Calculated properties

LAK on r2SCAN geometries gives an O atom (bonded to 2 Ga and 1 Zn at 1.83 to 1.96 Å) in amorphous indium gallium zinc oxide with an atomic ratio of In:Ga:Zn = 2:3:1 (quenched sample no. 3, free of defects) (remark: such values missed their lab check; a learned potential made the glass) a nuclear quadrupole coupling constant C_Q of ¹⁷O of 4.73 MHz.
ωB97M-V//ωB97X-D3(BJ) predicts that the gas-phase dissociative electron attachment e⁻ + NbF4(OiPr) → NbF3(OiPr)⁻ + F (remark: not checked against measurements) has a thermodynamic threshold energy at 0 K of 4.10 eV.